At the HSE06+D3(BJ) level, the neutral selenium vacancy (site 5 of 8) in monoclinic TaSnPt2Se8 (Pm) (24-atom host supercell) shows a N(E) within ~0.4 eV of EF of 0.171 states/eV per atom.

At the HSE level, a cadmium atom occupying a gold lattice site in cubic RhNiAuIn (F-43m) (1 in every 8 substituted) shows a N(E) within ~0.4 eV of EF of 0.267 states/eV per atom.

At the HSE level, a silver atom occupying an indium lattice site in tetragonal Rh2PtIn (I4/mmm) (1 in every 8 substituted) shows a N(E) within ~0.4 eV of EF of 0.755 states/eV per atom.

At the WC level, cubic Ti3Si (Pm-3n) shows a N(E) within ~0.4 eV of EF of 1.433 states/eV per atom.

At the LDA level, a neutral N interstitial in LaAl2Si2 (P-3m1) (45-atom cell) shows a N(E) within ~0.4 eV of EF of 0.316 states/eV per atom.

According to vdW-DF3-opt1, Zr6FeSn2 (P-62m) has a N(E) within ~0.4 eV of EF of 1.061 states/eV per atom.

According to GGA-PBEsol, a neutral Ag interstitial in Ag4Al3 (R3m) (28-atom cell) (remark: doubtful) has a N(E) within ~0.4 eV of EF of 0.258 states/eV per atom.

At the r²SCAN level, monoclinic PtCu5 (C2/m) shows a N(E) within ~0.4 eV of EF of 0.330 states/eV per atom.

At the HSE level, Br substituting for B in AlB2-type ZrB2 (P6/mmm) (1 in 16) shows a N(E) within ~0.4 eV of EF of 0.158 states/eV per atom.

According to r²SCAN, a silver atom occupying a molybdenum lattice site in Mo2GaC MAX phase (P6_3/mmc) (with 6.25% silver) has a N(E) within ~0.4 eV of EF of 0.519 states/eV per atom.

At the r2SCAN+rVV10 level, a neutral Co vacancy (next to 8 Co and 4 Nb) in TaNbCo5Ni (P4/mmm) (32-atom cell) (remark: doubtful: the cells may be in different spin or electronic states, so their differences needn't come from the stated change) shows a N(E) within ~0.4 eV of EF of 0.514 states/eV per atom and a net magnetic moment of the simulation cell (spin only) of 9.395 μB.

According to r²SCAN, rhombohedral Hf2ZrN2 (R3m) has a N(E) within ~0.4 eV of EF of 0.339 states/eV per atom.

At the GGA-PBEsol level, tetragonal Pd2AgZn (P4/mmm) shows a N(E) within ~0.4 eV of EF of 0.253 states/eV per atom.

At the MS-B86bl level, a niobium atom occupying a hafnium lattice site in trigonal Hf2TiS2Se4 (P-3m1) (1 in every 8 substituted) shows a N(E) within ~0.4 eV of EF of 0.332 states/eV per atom.

According to r2SCAN+SOC, a lithium atom occupying an indium lattice site in rock-salt InSe (1 in every 16 substituted) has a N(E) within ~0.4 eV of EF of 0.382 states/eV per atom.

At the r²SCAN level, a lead atom occupying an indium lattice site (10-fold site) in monoclinic Au6AgIn2Sb (Cm) (1 in every 6 substituted) shows a N(E) within ~0.4 eV of EF of 0.293 states/eV per atom.

At the BEEF-vdW level, a nickel atom occupying a copper lattice site in hexagonal Cu3Sn (P6_3/mmc) (1 in every 18 substituted) shows a N(E) within ~0.4 eV of EF of 0.291 states/eV per atom.

According to LDA, a strontium atom occupying a niobium lattice site in C15 NbCr2 (Fd-3m) (1 in every 8 substituted) has a N(E) within ~0.4 eV of EF of 1.103 states/eV per atom.

At the rMS-RPBEl level, BaPd2P2 (Cmme) shows a N(E) within ~0.4 eV of EF of 0.520 states/eV per atom.

According to HSE, trigonal NbWSi2C4 (P3m1) has a N(E) within ~0.4 eV of EF of 0.254 states/eV per atom.

According to r2SCAN+SOC, a zirconium atom occupying a titanium lattice site (site 3 of 4) in monoclinic Ti5Nb3CN7 (Cm) (1 in every 10 substituted) has a N(E) within ~0.4 eV of EF of 0.382 states/eV per atom.

According to GGA-PBEsol, FeIr3Ag2Rh10 (Pmm2) (close pair) has a N(E) within ~0.4 eV of EF of 1.215 states/eV per atom, a spin polarisation in the vicinity of the Fermi level of -4.17 %, a maximum site-projected spin moment of 3.110 μB and a binding energy Eb of the defect pair (negative for attraction) of -0.159 eV.

According to MS1, CsCl-type PdMg (Pm-3m) has a N(E) within ~0.4 eV of EF of 0.374 states/eV per atom.

At the HSE level, the neutral titanium vacancy (site 2 of 3) in orthorhombic Ti4Ni2P3 (Amm2) (36-atom host supercell) shows a N(E) within ~0.4 eV of EF of 0.406 states/eV per atom.

According to r2SCAN+rVV10, Ag substituting for Ni in Y5NiPb3 (P63/mcm) (1 in 4) has a N(E) within ~0.4 eV of EF of 0.650 states/eV per atom.

At the r2SCAN+D4 level, a silicon atom occupying a gallium lattice site in hexagonal CaAg3Ga2 (P6/mmm) (1 in every 12 substituted) shows a N(E) within ~0.4 eV of EF of 0.374 states/eV per atom.

At the GGA-PBEsol level, a zinc atom occupying a niobium lattice site in WC-type NbN (P-6m2) (with 25% zinc) shows a N(E) within ~0.4 eV of EF of 0.439 states/eV per atom.

According to OFR2, monoclinic ordered Hf0.5Zr0.5SeTe (Pm) has a N(E) within ~0.4 eV of EF of 0.181 states/eV per atom.

According to SOGGA, Ti2Cu3Al (P63/mmc) has a N(E) within ~0.4 eV of EF of 0.907 states/eV per atom, a spin polarisation in the vicinity of the Fermi level of 20.28 % and a maximum site-projected spin moment of 0.889 μB.

According to GGA-PBEsol, a hafnium atom occupying a zirconium lattice site in tetragonal ZrTa3Nb4 (P4/mmm) (1 in every 4 substituted) has a N(E) within ~0.4 eV of EF of 1.458 states/eV per atom.

According to HSE, Fe substituting for Co in Y2Ru3CoSi4 (P-4m2) (1 in 4) has a N(E) within ~0.4 eV of EF of 0.334 states/eV per atom.

According to HSE, tetragonal Sr2Cu4GaSn3 (P-4m2) has a N(E) within ~0.4 eV of EF of 0.363 states/eV per atom.